DFT results

Q: What does LAK on r²SCAN geometries give for an O atom (bonded to 1 In and 2 Ga at 1.82 to 2.10 Å) in a-InGaZnO4 (low density, 5.53 g/cc) (defect-free, quenched sample 8) (remark: such values missed their lab check; a learned potential made the glass)?
A: The quadrupole coupling C_Q of ¹⁷O is 5.11 MHz.